First-principles data

the reaction MoO(NH)(OH)Cl2* → Mo(NH)(OH)Cl2* + O* on Mo/N-terminated β-Mo2N(001) by rev-vdW-DF2 (remark: this method missed its lab check) => activation energy from the adsorbed reactant 1.36 eV
reaction Ti(N(CH3)2)4* → Ti(CH3NCH2)(N(CH3)2)3* + H* on Al-terminated Al3Ti(110) by optB88-vdW//rev-vdW-DF2 (remark: the same calculation in rev-vdW-DF2 missed its lab check; the barrier may be too low, as DFT didn't follow the whole path) => activation energy from the adsorbed reactant 1.32 eV, transition-state energy relative to the gas-phase reactant -0.34 eV
Cp(ads) → cyclo[CCHCHCHCH](ads) + H(ads) on CoAl(110) (Al/Co termination) by RPBE//rev-vdW-DF2 => activation energy from the adsorbed reactant 0.66 eV
reaction AlH2(CH3CH(CH3)O)* → AlH2* + CH3CH(CH3)O* on Al-terminated γ-TiAl(110) by r2SCAN+rVV10//rev-vdW-DF2 (remark: the same calculation in rev-vdW-DF2 missed its lab check; the slab's lower magnetic state isn't used) => activation energy from the adsorbed reactant 0.61 eV, transition-state energy relative to the gas-phase reactant -2.06 eV
reaction N2* → 2 N* on Si-terminated HfSi(210) (axes b < c < a) by r2SCAN+rVV10//rev-vdW-DF2 (remark: the same calculation in rev-vdW-DF2 missed its lab check) => activation energy from the adsorbed reactant 0.77 eV, transition-state energy relative to the gas-phase reactant 0.02 eV
conversion of Al(N(CH3)2)F(ad) to AlF(ad) + N(CH3)2(ad) on the mixed Al/Rh termination of RhAl(110) by rev-vdW-DF2 (remark: this method missed its lab check) => activation energy from the adsorbed reactant 0.65 eV
dissociation of adsorbed CH3O into adsorbed HCHO and H on Rh(211) by r2SCAN+rVV10//rev-vdW-DF2 (remark: the same calculation in rev-vdW-DF2 missed its lab check; the slab's lower magnetic state isn't used) => activation energy from the adsorbed reactant 0.61 eV
SiClI3* → SiClI2* + I* on the Si-terminated Mo3Si(110) surface by rev-vdW-DF2 (remark: this method missed its lab check; the barrier may be too low, as DFT didn't follow the whole path) => activation energy from the adsorbed reactant 0.18 eV, transition-state energy relative to the gas-phase reactant -2.26 eV
dissociation of adsorbed SiH3Cl into adsorbed SiH2Cl and an adsorbed H atom on Si-terminated PtSi(011) (axes b < a < c) by r2SCAN+rVV10//rev-vdW-DF2 (remark: the same calculation in rev-vdW-DF2 missed its lab check) => activation energy from the adsorbed reactant 0.29 eV, transition-state energy relative to the gas-phase reactant -0.06 eV
H-elimination step cyclo[C(CH2CH3)CH2CH2CH2CH2]* → cyclo[C(CH2CH3)CH2CH2CH2CH]* + H* on an Ru(10-15) slab by rev-vdW-DF2 (remark: this method missed its lab check) => activation energy from the adsorbed reactant 0.04 eV
dissociation of adsorbed SiF3 into adsorbed SiF2 and F on Ir(211) by rev-vdW-DF2 (remark: this method missed its lab check) => activation energy from the adsorbed reactant 1.00 eV
HCO* → CO* + H* on the Al-terminated RuAl(100) surface by rev-vdW-DF2 (remark: this method missed its lab check) => activation energy from the adsorbed reactant 0.72 eV
decomposition of adsorbed SiClN(CH3)2 to adsorbed N(CH3)2 and adsorbed SiCl on Co/Si-terminated CoSi(100) by r2SCAN+rVV10//rev-vdW-DF2 (remark: the same calculation in rev-vdW-DF2 missed its lab check; the slab's lower magnetic state isn't used) => activation energy from the adsorbed reactant 1.26 eV
splitting of Zn(C2H5)2F* into co-products Zn(C2H5)F* and C2H5* on the (110) face of molybdenum by optB88-vdW//rev-vdW-DF2 (remark: the same calculation in rev-vdW-DF2 missed its lab check; a bond is so stretched that an adsorbate may be little more than its pieces; only an estimate, as no saddle converged) => activation energy from the adsorbed reactant 0.13 eV
reaction Ti(cyclo[CCHCHCHCH])(Cp)* → Ti(Cp)* + cyclo[CCHCHCHCH]* on Si-terminated C49-TiSi2(021) (axes a < c < b) by optB88-vdW//rev-vdW-DF2 (remark: the same calculation in rev-vdW-DF2 missed its lab check; the surface itself rearranges) => activation energy from the adsorbed reactant 1.07 eV
the reaction Co(iPr-amd)* → Co(CH3CH(CH3)NC(CH2)NCH(CH3)CH3)* + H* on Si-terminated CoSi2(111), iPr-amd: N,N'-diisopropylacetamidinate by r2SCAN+rVV10//rev-vdW-DF2 (remark: the same calculation in rev-vdW-DF2 missed its lab check) => activation energy from the adsorbed reactant 1.52 eV